Simulation summary

compound; space group; system; functional; remark; result
CaCu5-type GdCo₅; -; -; DFT (PBEsol); not the ground state; heat of formation -0.1 eV/atom
As1 F1 O1; Cc, monoclinic; +3% (100) biaxial strain, out-of-plane dimension fixed; r2SCAN meta-GGA; -; calculated band gap 4.7 eV
Ni2 Si6 Ti1; Immm, orthorhombic; -2% (010) biaxial strain; DFT (PBEsol); -; calculated band gap 0.0 eV
Cd2 Hg3 Sn1 Te6; Cm, monoclinic; -; PET-OMAD-S (machine-learned potential); -; bulk modulus K 49 GPa
Al2 Ti2 W1; C2/m, monoclinic; -; PET-OMat-S (machine-learned potential); without LO-TO splitting; maximum zone-center phonon frequency (no LO-TO splitting) 348 1/cm
ordered Ta₂.₅Nb₁.₅N₃; C2/m, monoclinic; -; HSE06 hybrid DFT; -; bulk modulus K 333 GPa
Cd1 Cu2 Se2 Si1 Te2; Fmm2, orthorhombic; -; r2SCAN meta-GGA; -; heat of formation -0.3 eV/atom
Cd2 Pb1 Se4 Zn1; Cm, monoclinic; -; SCAN+rVV10; -; calculated minimum direct energy gap 1.348 eV
Be1 Cd1 Pb2 Te4; P3m1, trigonal; -; HSE06 hybrid DFT; -; "mass per unit volume 5.944 g/cm^3; mean distance to the closest neighbouring atom 2.804 angstrom; unit-cell parameter a 4.408 angstrom; lattice parameter c 17.37 angstrom; Te-site bond distance averaged over the first neighbor shell 2.913 angstrom"
Cs2CaPbBr6; Fm-3m; -; r2SCAN meta-GGA; -; heat of formation -2.0 eV/atom
N2 O2 Pt1; R3̄m, rhombohedral; -; r²SCAN+D3(BJ); -; "optical absorption threshold at 10 per micron 2.577 eV; reflectance (589 nm) 20.15 %; index of refraction at 589 nm 2.629; k (589 nm) 0.000; index of refraction at 193 nm 1.926; k (193 nm) 0.893"
La3 Pt4 Sc1; P4/mmm, tetragonal; -; SevenNet-0 (machine-learned potential); -; "elastic stiffness c44 11.40 GPa; VRH Poisson's ratio 0.427; isotropic aggregate VP 3.238 km s⁻¹; shear sound speed (polycrystalline) 1.159 km s⁻¹; Debye characteristic temperature from elastic data 137.9 K"
Al4 Hf5; P6₃/mcm, hexagonal; -; PET-OMat-S (machine-learned potential); -; "isotropic shear modulus μ (Hill approximation) 59.42 GPa; Young's modulus (Voigt–Reuss–Hill average) 150.7 GPa; elastic stiffness c11 202.1 GPa; elastic stiffness c12 78.97 GPa; elastic stiffness c13 53.91 GPa; elastic stiffness c33 199.9 GPa"
Cd3 Hg2 Se1 Te4; R3m, rhombohedral; -; Stillinger-Weber (force field); without LO-TO splitting; maximum zone-center phonon frequency (no LO-TO splitting) 234 1/cm
Al1 As2 Ga7 Sb6; Pm, monoclinic; -; M05-2X; -; calculated minimum direct energy gap 2.647 eV
Cu2 Sn1 Zr1; P6₃/mmc, hexagonal; -; PET-OMat-S (machine-learned potential); -; heat of formation -0.3 eV/atom